r2SCAN+U predicts that BaMn2O(PO4)2 (C2) (at 300 K) has a median mean free path Λ of thermal energy carriers of 14 nm, a median velocity of the phonons responsible for heat conduction of 2.5 km s⁻¹ and a median lifetime of heat-carrying phonons of 5.8 ps.

r2SCAN+U gives DyNaNiO<sub>6</sub>W (P2<sub>1</sub>) a one-dimensional rms displacement of Na atoms at 0 K of 0.065 angstrom, a one-dimensional rms displacement of Dy atoms at 0 K of 0.030 angstrom, a one-dimensional rms displacement of Ni atoms at 0 K of 0.038 angstrom, a one-dimensional rms displacement of W atoms at 0 K of 0.026 angstrom and a one-dimensional rms displacement of O atoms at 0 K of 0.055 angstrom.

r2SCAN + spin-orbit coupling gives mobile electrons in ErPPd (Pnma) (remark: The undoped crystal's own electrons and holes change the coefficient by 10 μV/K or more up to 10²⁰ per cm³ at 300 K, up to 10²⁰ at 600 K and up to 10²⁰ at 900 K, and the second set's often at heavier doping and lower temperature too. Those values hang on the overlap, and on giving electrons and holes the same relaxation time. r2SCAN can close a real gap. In the DFT code and without spin-orbit coupling, HSE06 gives these bands no gap) a Seebeck coefficient S at T = 900 K and doping concentration 1e+18 cm⁻³ of -35 μV K⁻¹, a Seebeck coefficient S at T = 900 K and doping concentration 1e+19 cm⁻³ of -40 μV K⁻¹, a Seebeck coefficient S at T = 900 K and doping concentration 1e+20 cm⁻³ of -88 μV K⁻¹ and a Seebeck coefficient S at T = 900 K and doping concentration 1e+21 cm⁻³ of -107 μV K⁻¹.

r²SCAN gives O<sub>6</sub>SbScZn<sub>2</sub> (R3) (at 300 K) an ω at 50% κ<sub>ph</sub> accumulation of 60 cm^-1 and an ω at 90% κ<sub>ph</sub> accumulation of 214 cm^-1.